With r2SCAN, we obtain for AlInWO6 in P312, #149 (under biaxial strain of -2% in the (10-10) plane) a calculated minimum direct band gap of 3.052 eV.
With r²SCAN+rVV10, we obtain for SrHfF6 in R-3m a calculated minimum direct band gap of 7.536 eV.
With PBEsol, we obtain for InGa2N3 in I-4m2, #119 (+3% [001] uniaxial strain, lateral dimensions fixed) a calculated minimum direct band gap of 0.498 eV.
With LDA, we obtain for CaAl2C2 in P-3m1, #164 (at a pressure of 4 GPa) a calculated minimum direct band gap of 1.871 eV.
With HSE06, we obtain for GePbN2O in Cm, #8 a calculated minimum direct band gap of 2.088 eV.
Calculations on LuFCl2 in C2/c with MS0 yield a calculated minimum direct band gap of 5.601 eV.
With GW (G0W0 from HSE06), we obtain for KAlSe2 in I4/mcm, #140 a calculated minimum direct band gap of 4.761 eV.
Calculations on LaAlSeS in Pm, #6 (under biaxial strain of -1.6% in the (001) plane) with HSE06 yield a calculated minimum direct band gap of 1.367 eV.
Calculations on SrMoSe4 in I41/a with LDA+U yield a calculated minimum direct band gap of 0.265 eV.
Calculations on ScGaAlN3 in P3m1, #156 (under biaxial strain of -1.5% in the (0001) plane) with DSH yield a calculated minimum direct band gap of 3.440 eV.
With HSE06, we obtain for NaBa4CuC2O10 in I-42m, #121 (at a pressure of 12 GPa) a calculated minimum direct band gap of 3.861 eV.
With GW (G0W0 from r²SCAN), we obtain for Rb2CsIrO6 in Fm-3m a calculated minimum direct band gap of 2.160 eV and a median photon energy of the optical transitions of 3.716 eV.